First-principles data

NiO8Ru2Sr [#12] by r²SCAN+U → Ni 3d PDOS per atom integrated over occupied states 8.2, barycentre of the filled part of the Ni 3d band referenced to the valence band edge Ev -3.64 eV, Ru 4d PDOS per atom integrated over occupied states 5.4, barycentre of the filled part of the Ru 4d band referenced to the valence band edge Ev -5.81 eV, O 2p PDOS per atom integrated over occupied states 4.8, barycentre of the filled part of the O 2p band referenced to the valence band edge Ev -4.20 eV
SrCaMgAl [F-43m] by r2SCAN meta-GGA (remark: metallic, and in good metals electrons carry most of the heat) → bulk/shear modulus ratio 1.50, longitudinal wave velocity 4.80 km s⁻¹, transverse elastic wave velocity vt 2.85 km s⁻¹, Debye-averaged speed of sound 3.16 km s⁻¹, Debye temperature θD 301 K, minimum lattice contribution to the thermal conductivity 0.60 W/m·K
Pd2HfSn [Pmmn] by r2SCAN meta-GGA → ε2 at 3 eV excluding the intraband (Drude) term 14, ε2 at 5 eV excluding the intraband (Drude) term 13
LaAu2Al2 [P4/nmm] by r2SCAN meta-GGA → La 5d PDOS per atom integrated over occupied states 2.2, La 5d-band center vs. EF (occupied states) -2.27 eV, La 4f PDOS per atom integrated over occupied states 0.1, La 4f-band center vs. EF (occupied states) -1.96 eV, Au 5d PDOS per atom integrated over occupied states 9.5, Au 5d-band center vs. EF (occupied states) -5.36 eV